Computed values

Formula; Symmetry; Functional; Result
Li4GaTaO6; C2; r2SCAN shifted to the HSE06 gap; "refractive index at 589 nm (perpendicular to the ab plane) 1.88; refractive index at 589 nm (along b) 1.95; refractive index at 589 nm (along a) 1.96"
Sr10Fe5WMo4O30; P-1; r2SCAN+U shifted to the HSE06 gap; "refractive index at 589 nm (along b) 1.61; refractive index at 589 nm (at 38° from a) 2.03; refractive index at 589 nm (at 31° from c) 2.13"
NpBa2Tl3S6; C2/m, #12; r2SCAN+rVV10 shifted to the HSE06 gap; "refractive index at 589 nm (at 31° from a) 2.77; refractive index at 589 nm (at 15° from b) 2.92; refractive index at 589 nm (at 48° from c) 3.17"
BaCl4; P-1, #2; r2SCAN+rVV10 shifted to the HSE06 gap; "refractive index at 589 nm (at 39° from b) 1.70; refractive index at 589 nm (at 24° from c) 1.72; refractive index at 589 nm (at 43° from a) 2.51"